Simulation summary

We ran AMSET (r2SCAN's bands fitted to HSE06's, with spin-orbit coupling) on trigonal RbSnSiH (P3m1) (temperature: 300, bands: hse06, carriers: electrons, doping: 19) and found that its AMSET thermopower at n = 10¹⁹ cm⁻³ and T = 300 K is -104 μV/K, its maximum n-type power factor at 300 K (AMSET) is 8.6 μW/(cm K²) and its zT_max (n-type, 300 K, assumed κ_lat) is 0.22.